Computed values

Within r²SCAN+rVV10, CsKSn2O3 (R-3m) is found to have a magnetization M of 0.0 μ_B/atom. Within r²SCAN+U+rVV10, lanthanum ferrite perovskite (121) (Pnma) (remark: perhaps lowered by a distortion) is found to have a surface energy σ of 1.4 J/m^2.